r2SCAN+rVV10 predicts that a (001) slab of KAl₆O₂N₅ (No. 115) has an ionization energy of 0.97 eV.
r2SCAN gives a (110) slab of ThRuTe (No. 216) an ionization energy of 3.35 eV.